We ran PET-OMat-S (machine-learned potential) on TaSiC₂ (P3m1) and found that its second-order elastic constant C44 is 44.02 GPa.
We ran PET-OMat-S (machine-learned potential) on MnFeNi₂ (I4̄m2) and found that its second-order elastic constant C44 is 133.4 GPa.
We ran SevenNet-l3i5 (machine-learned potential) on ordered ZnSe₀.₅S₀.₅ (P4̄m2) and found that its second-order elastic constant C44 is 35.45 GPa, its ν_H is 0.326, its polycrystalline longitudinal sound velocity is 4.647 km/s, its transverse sound velocity v_t of the polycrystalline aggregate is 2.360 km/s and its Debye temperature Θ_D from the average sound velocity is 281.4 K.
When LaSi₂NbO₈ (I4̄m2) is calculated with DFT-PBEsol, the second-order elastic constant C44 is 54.88 GPa, the ν_H is 0.337, the polycrystalline longitudinal sound velocity is 7.518 km/s, the transverse sound velocity v_t of the polycrystalline aggregate is 3.724 km/s and the Debye temperature Θ_D from the average sound velocity is 546.9 K.
We ran PET-OMat-S (machine-learned potential) on CoCuAl (I4mm) and found that its second-order elastic constant C44 is 114.0 GPa, its ν_H is 0.305, its polycrystalline longitudinal sound velocity is 5.921 km/s, its transverse sound velocity v_t of the polycrystalline aggregate is 3.133 km/s and its Debye temperature Θ_D from the average sound velocity is 456.2 K.
When RbKH2 (R-3m) is calculated with PET-OMAD-S (machine-learned potential), the second-order elastic constant C44 is 8.85 GPa, the ν_H is 0.204, the polycrystalline longitudinal sound velocity is 3.267 km/s, the transverse sound velocity v_t of the polycrystalline aggregate is 1.992 km/s and the Debye temperature Θ_D from the average sound velocity is 226.6 K.
When CrMnTe₂ (P4/mmm) is calculated with PET-OMat-S (machine-learned potential), the second-order elastic constant C44 is 19.00 GPa, the ν_H is 0.278, the polycrystalline longitudinal sound velocity is 3.703 km/s, the transverse sound velocity v_t of the polycrystalline aggregate is 2.055 km/s and the Debye temperature Θ_D from the average sound velocity is 237.5 K.
We ran SevenNet-l3i5 (machine-learned potential) on TiWCN (P3m1) and found that its second-order elastic constant C44 is 118.0 GPa and its ν_H is 0.328.
When In2Ga3As3Sb2 (R3m) is calculated with SevenNet-l3i5 (machine-learned potential), the second-order elastic constant C44 is 15.54 GPa, the ν_H is 0.322 and the hardness (Vickers, empirical estimate) is 2.658 GPa.
We ran MACE-MPA-0 (machine-learned potential) on ordered Mg₀.₄Zn₀.₆O (R3m) and found that its second-order elastic constant C44 is 38.21 GPa and its ν_H is 0.339.
When HgZnSeTe (P3m1) is calculated with PET-OMAD-S (machine-learned potential), the second-order elastic constant C44 is 14.98 GPa, the ν_H is 0.338, the polycrystalline longitudinal sound velocity is 3.236 km/s, the transverse sound velocity v_t of the polycrystalline aggregate is 1.600 km/s and the Debye temperature Θ_D from the average sound velocity is 175.5 K.
We ran PET-OMat-S (machine-learned potential) on Ni₄InSb (P6̄m2) and found that its second-order elastic constant C44 is 20.08 GPa.
We ran SevenNet-l3i5+D3(BJ) (machine-learned potential) on Bi2Se3 (C2/m) and found that its second-order elastic constant C44 is 18.39 GPa.
Experiment gives MoO3 (Pnma) a Debye temperature of 340 K (calorimetric, specific heat). When molybdic oxide (P6/mmm) is calculated with DFT (r2SCAN), the second-order elastic constant C44 is 59.70 GPa, the ν_H is 0.239, the polycrystalline longitudinal sound velocity is 9.002 km/s, the transverse sound velocity v_t of the polycrystalline aggregate is 5.273 km/s and the Debye temperature Θ_D from the average sound velocity is 707.7 K.
We ran DFT-PBE on In2SbP (P3m1) and found that its second-order elastic constant C44 is 18.74 GPa, its ν_H is 0.290, its polycrystalline longitudinal sound velocity is 3.812 km/s, its transverse sound velocity v_t of the polycrystalline aggregate is 2.074 km/s and its Debye temperature Θ_D from the average sound velocity is 218.6 K.
When BiSi₂NbO₈ (I4̄m2) is calculated with SevenNet-0 (machine-learned potential), the second-order elastic constant C44 is 36.12 GPa, the ν_H is 0.367, the polycrystalline longitudinal sound velocity is 6.733 km/s, the transverse sound velocity v_t of the polycrystalline aggregate is 3.090 km/s and the Debye temperature Θ_D from the average sound velocity is 453.4 K.
We ran SevenNet-l3i5+D3(BJ) (machine-learned potential) on CsKSBr₃I₃ (R3m) and found that its second-order elastic constant C44 is 2.11 GPa and its maximum zone-centre vibrational frequency of the computational cell is 224.6 cm^-1.
We ran SevenNet-l3i5 (machine-learned potential) on TaNb6N7 (P-6m2) and found that its second-order elastic constant C44 is 172.4 GPa and its ν_H is 0.270.
We ran DFT (LDA) on Ca₂Pt₃O₈ (R3̄m) and found that its second-order elastic constant C44 is 29.58 GPa, its ν_H is 0.356, its polycrystalline longitudinal sound velocity is 5.036 km/s, its transverse sound velocity v_t of the polycrystalline aggregate is 2.381 km/s and its Debye temperature Θ_D from the average sound velocity is 341.1 K.
When MnFe₂Ni₂ (I4mm) is calculated with MEAM (force field), the second-order elastic constant C44 is 77.31 GPa.
When NaLiTaNbO6 (R3) is calculated with DFT-PBEsol, the second-order elastic constant C44 is 21.41 GPa, the maximum zone-centre vibrational frequency of the computational cell is 785.3 cm^-1, the formation energy referenced to the R3 phases of NaLiNb₂O₆ and NaLiTa₂O₆ is 1.028 meV per atom, the ν_H is 0.303, the polycrystalline longitudinal sound velocity is 4.901 km/s and the transverse sound velocity v_t of the polycrystalline aggregate is 2.605 km/s.
When ordered Bi₂Te₁.₅Se₁.₅ (R3̄m) is calculated with PET-MAD-S 1.6+D3(BJ) (machine-learned potential), the second-order elastic constant C44 is 19.72 GPa and the ν_H is 0.273.
When GaAlPSb (R3m) is calculated with PET-OMat-S (machine-learned potential), the second-order elastic constant C44 is 27.55 GPa, the ν_H is 0.257, the hardness (Vickers, empirical estimate) is 5.094 GPa, the polycrystalline longitudinal sound velocity is 5.000 km/s, the transverse sound velocity v_t of the polycrystalline aggregate is 2.860 km/s and the Debye temperature Θ_D from the average sound velocity is 323.1 K.
When InAlO₃ (R32) is calculated with SevenNet-0 (machine-learned potential), the second-order elastic constant C44 is 68.56 GPa, the ν_H is 0.317, the polycrystalline longitudinal sound velocity is 6.948 km/s, the transverse sound velocity v_t of the polycrystalline aggregate is 3.595 km/s and the Debye temperature Θ_D from the average sound velocity is 540.2 K.